bare monoclinic-phase HfO2 (001) substrate, surface Hf atom (bonded to 5 O, and to N of the adsorbate; 0.6 Å below the adsorbate-free surface's top heavy atom; one of 2 alike) beside reacted Ta(NMe2)5 (split into C8H24N4Ta (on Hf and O) and C2H6N (on Hf)), θ = 0.95 nm⁻² | r2SCAN ΔSCF on r2SCAN+rVV10 geometries (remark: its lab check passed, but had no case like this; the surface is metastable, as it has a lower form; includes a rearrangement of the slab; its calibration, in a metal, may not carry over; other products may be lower; less sure for a transition metal in a compound) | core-level Hf 4f7/2 binding energy (from the vacuum level of the adsorbate-free surface, calibrated to one measured line): 21.61 eV